Calculated properties

* stibnite S3Sb2: rev-vdW-DF2 enthalpy of formation -0.4 eV atom⁻¹; vs expt.: formation enthalpy -151.4 kJ/mol (stibnite, 298.15 K)
* IrLu3O6 (#148): PBEsol enthalpy of formation -2.8 eV atom⁻¹
* Ga2Ti (#65), same cell size and shape as TiAl2: PBEsol DOS near EF (about ±0.2 eV) 0.405 states/eV per atom
* AuCr2Ni (#123), +1.2% uniaxial deformation along [110]: PBEsol average Poisson strain -0.235 %
* Ta3Nb4Fe (P4/mmm), spins alternating (100) planes: r2SCAN net magnetic moment μ 0.0 μB per atom
* BaBiO3 (Pm-3m): MACE-MPA-0 (machine-learned potential) polycrystalline longitudinal sound velocity 5.036 km s⁻¹, transverse sound velocity vt of the polycrystalline aggregate 2.804 km s⁻¹, Debye characteristic temperature from elastic data 359.4 K
* GeHfSe8Sn2 (#2), same cell size and shape as HfZrSn2Se8: r2SCAN (remark: doubtful: the average over energy may be far from the value at the Fermi level itself, and can even change the other way) DOS near EF (about ±0.4 eV) 0.358 states/eV per atom
* Nb3V (#63), -1% uniaxial deformation along [001]: PBEsol V/N 16 Å^3/atom
* SSeSn (#46), Ima2 ordering, 57% unlike pairs: rVV10 total energy minus that of the Ima2 configuration in which 71% of pairs are unlike -2.486 meV/atom
* C49 Si2Ti: HSEsol DOS near EF (about ±0.2 eV) 0.196 states/eV per atom
* β-GaS (P63/mmc), +4.5% shear strain between [11-20] and [1-100]: HSE06+D3 mean nearest-neighbour distance 2.313 Å, shortest S–X distance (X in the first shell) 2.313 Å, longest center-to-vertex distance in the S coordination polyhedron 2.343 Å
* CIn2S (#115): rMGGAC hole eff. mass (directional harmonic avg.) 0.256 m_e
* palmierite-type Ba3Nb2O8 (R-3m), -0.5% biaxial strain in the (0001) plane: revTPSS calculated minimum direct band gap 4.875 eV
* Bi12HfO20 (#197), under biaxial strain of +1.2% in the (001) plane: r2SCAN density 9.075 g/cm^3, mean nearest-neighbour distance 2.080 Å, shortest Bi–X distance (X in the first shell) 2.073 Å, longest center-to-vertex distance in the Bi coordination polyhedron 2.252 Å, strain perpendicular to the (001) plane -0.474 %
* AuF4K (#123): SG4 DOS near EF (about ±0.2 eV) 0.159 states/eV per atom
* AgI4Li2Na (#39): HSEsol (remark: doubtful: it includes the strain energy of another functional's geometry) energy relative to the I-42m ordering -0.648 meV/atom